Computed values

crystal & case & theory & remark & result \\
\hline
BiAlO3 perovskite & stress-free, space group R3c, pseudocubic axes a ≤ b ≤ c, single domain at 0 K and fixed strain & GGA-PBEsol & not checked against measurements; the cell is polar, so this may be a frozen ferroelectric's response & permittivity between fields of ±1 MV/cm (along b) 54.5; polarization induced by 1 MV/cm (along b, in the stiffer sense) 4.36 μC/cm²; energy density stored at 1 MV/cm (along b, in the stiffer sense) 2.12 J/cm³; polarization induced by 1 MV/cm (along b, in the softer sense) 5.11 μC/cm²; energy density stored at 1 MV/cm (along b, in the softer sense) 2.65 J/cm³ \\
anatase TiO2 co-doped with 1 Nd on Ti and 1 F on O sites per 16 formula units & lowest arrangement found, stress-free, space group P1, the ideal anatase cell's axes a ≤ b, single domain at 0 K and fixed strain & DFT-LDA & the same calculation in r2SCAN+rVV10 missed its lab check; seems to include a switch that may be irreversible; the cell is polar, so this may be a frozen ferroelectric's response & permittivity between fields of ±1 MV/cm (along b) 77.1; polarization induced by 1 MV/cm (along b, in the stiffer sense) 5.05 μC/cm²; energy density stored at 1 MV/cm (along b, in the stiffer sense) 2.41 J/cm³; polarization induced by 1 MV/cm (along b, in the softer sense) 8.42 μC/cm²; energy density stored at 1 MV/cm (along b, in the softer sense) 2.60 J/cm³ \\
perovskite cell of 8 BaTiO3 units with co-substitution of 4 Ba by La and 4 Ti by Al & one quasi-random cell, stress-free, space group Cc, pseudocubic axes a ≤ b ≤ c, single domain at 0 K and fixed strain & r2SCAN+rVV10 with PBEsol's Born charges and ε∞ & this method missed its lab check & permittivity between fields of ±1 MV/cm (along c) 75.3; polarization induced by 1 MV/cm (along c, in the stiffer sense) 6.42 μC/cm²; energy density stored at 1 MV/cm (along c, in the stiffer sense) 3.07 J/cm³; polarization induced by 1 MV/cm (along c, in the softer sense) 6.74 μC/cm²; energy density stored at 1 MV/cm (along c, in the softer sense) 3.27 J/cm³ \\
rock-salt MgO with 2 Sc on Mg sites and 2 N on O sites in a 16-formula-unit supercell & lowest arrangement found, stress-free, space group Fmmm, pseudocubic axes a ≤ b ≤ c, single domain at 0 K and fixed strain & r2SCAN+rVV10 with PBEsol's Born charges and ε∞ & not checked against measurements; r2SCAN+rVV10 misses the rise in permittivity seen in real (Be,Mg)O films & permittivity between fields of ±1 MV/cm (along c) 12.3; polarization induced by 1 MV/cm (along c) 1.00 μC/cm²; energy density stored at 1 MV/cm (along c) 0.50 J/cm³ \\
(111) CaTiO3/CaHfO3 perovskite SL & 3 and 1 cation planes in turn, stress-free, space group P21/c, pseudocubic axes a ≤ b ≤ c, single domain at 0 K and fixed strain & DFT-LDA & the same calculation in r2SCAN+rVV10 missed its lab check; r2SCAN+rVV10 overestimates undoped CaTiO3's permittivity & permittivity between fields of ±1 MV/cm (normal to the layers) 75.3; polarization induced by 1 MV/cm (normal to the layers) 6.58 μC/cm²; energy density stored at 1 MV/cm (normal to the layers) 3.22 J/cm³ \\
perovskite-type BaZrO3 with 1 Mg on the Zr sublattice and 1 vacancy on the O sublattice per 8 formula units & lowest arrangement found, stress-free, space group Cm, pseudocubic axes a ≤ b ≤ c, single domain at 0 K and fixed strain & GGA-PBEsol & not checked against measurements; functionals disagree on whether it's polar; the cell is polar, so this may be a frozen ferroelectric's response & permittivity between fields of ±1 MV/cm (along c) 51.3; polarization induced by 1 MV/cm (along c, in the stiffer sense) 4.42 μC/cm²; energy density stored at 1 MV/cm (along c, in the stiffer sense) 2.20 J/cm³; polarization induced by 1 MV/cm (along c, in the softer sense) 4.49 μC/cm²; energy density stored at 1 MV/cm (along c, in the softer sense) 2.23 J/cm³ \\
perovskite-type SrZrO3 with 1 Mg on the Zr sublattice and 1 vacancy on the O sublattice per 8 formula units & lowest arrangement found, stress-free, space group P1, pseudocubic axes a ≤ b ≤ c, single domain at 0 K and fixed strain & DFT-LDA & not checked against measurements & permittivity between fields of ±1 MV/cm (along a) 31.3; polarization induced by 1 MV/cm (along a, in the stiffer sense) 2.67 μC/cm²; energy density stored at 1 MV/cm (along a, in the stiffer sense) 1.33 J/cm³; polarization induced by 1 MV/cm (along a, in the softer sense) 2.70 μC/cm²; energy density stored at 1 MV/cm (along a, in the softer sense) 1.35 J/cm³ \\
perovskite-type SrZrO3 with 2 Nb on the Zr sublattice and 1 vacancy on the Sr sublattice per 8 formula units & lowest arrangement found, stress-free, space group P1, pseudocubic axes a ≤ b ≤ c, single domain at 0 K and fixed strain & GGA-PBEsol & not checked against measurements; the cell is polar, so this may be a frozen ferroelectric's response & permittivity between fields of ±1 MV/cm (along b) 59.2; polarization induced by 1 MV/cm (along b, in the stiffer sense) 5.10 μC/cm²; energy density stored at 1 MV/cm (along b, in the stiffer sense) 2.50 J/cm³; polarization induced by 1 MV/cm (along b, in the softer sense) 5.22 μC/cm²; energy density stored at 1 MV/cm (along b, in the softer sense) 2.58 J/cm³ \\